HfNi7 in P-6m2 by DFT (r2SCAN) → isotropic aggregate V_S 2.439 km s⁻¹, θ_D^el 361.0 K
orthorhombic RuP in #71 by DFT (PBEsol) → isotropic aggregate V_S 2.347 km s⁻¹, θ_D^el 333.5 K
tetragonal RhPdIn2 in #123, initially P4/mmm, polymorph 2 by hybrid DFT (HSE06) → isotropic aggregate V_S 1.991 km s⁻¹, θ_D^el 260.2 K
monoclinic IrSnTe4 in #5 by PET-MAD-S 1.6 (machine-learned potential) → isotropic aggregate V_S 1.411 km s⁻¹, θ_D^el 154.4 K
trigonal Eu2CuH6 in #164 by DFT (PBEsol) → isotropic aggregate V_S 2.569 km s⁻¹, θ_D^el 397.9 K
triclinic Au2Mo2O7 in #2 by DFT (PBEsol) → isotropic aggregate V_S 1.324 km s⁻¹, θ_D^el 178.8 K
hexagonal MnCoP in #189, in the MnRhP lattice by DFT (PBEsol) → isotropic aggregate V_S 3.184 km s⁻¹, θ_D^el 447.9 K
Ga2B4AsSb5 in Pmm2 by DFT (PBEsol) → isotropic aggregate V_S 3.127 km s⁻¹, θ_D^el 378.1 K
orthorhombic AgCuAuI2Br2 in #39 by PET-OMat-S (machine-learned potential) → isotropic aggregate V_S 0.887 km s⁻¹, θ_D^el 93.33 K
Cd3SbCl3 in Pm by DFT (r2SCAN) → isotropic aggregate V_S 1.258 km s⁻¹, θ_D^el 129.5 K
Fe3Co4Si in I4/mmm by MACE-MPA-0 (machine-learned potential) → isotropic aggregate V_S 3.576 km s⁻¹, θ_D^el 529.4 K
monoclinic ScRhCoSi2 in #5 by SevenNet-0 (machine-learned potential) → isotropic aggregate V_S 2.756 km s⁻¹, θ_D^el 377.1 K
monoclinic Ag2ZnSiS2Te2 in #5 by PET-MAD-S 1.6 (machine-learned potential) → isotropic aggregate V_S 1.784 km s⁻¹, θ_D^el 203.8 K
monoclinic Pb3Sn2CdS6 in #12 by DFT (r2SCAN) → isotropic aggregate V_S 1.755 km s⁻¹, θ_D^el 199.1 K
monoclinic Ba2Cu2Cd2Te5 in #12 by DFT (PBEsol) → isotropic aggregate V_S 1.613 km s⁻¹, θ_D^el 171.8 K
orthorhombic ordered K0.25Cs0.75I in #65 by DFT (LDA) → isotropic aggregate V_S 1.181 km s⁻¹, θ_D^el 107.8 K